aqueous [Cu(OH)2]⁻, linear, singlet by B3LYP-D4/C-PCM with 12 explicit outer waters => mean copper–oxygen distance for coordinated OH⁻ 1.857 Å, mean number of H-bonds donated by the solute to the outer waters 1.7, average number of solute–outer water hydrogen bonds with the solute as acceptor 4
aqueous species Cu(OH)(H2O)5⁺, octahedral coordination, spin doublet by B3LYP-D4/C-PCM with 12 explicit outer waters => mean copper–oxygen distance for coordinated OH⁻ 1.937 Å, mean Cu–O(water) bond distance 2.235 Å, mean number of H-bonds donated by the solute to the outer waters 11, average number of solute–outer water hydrogen bonds with the solute as acceptor 5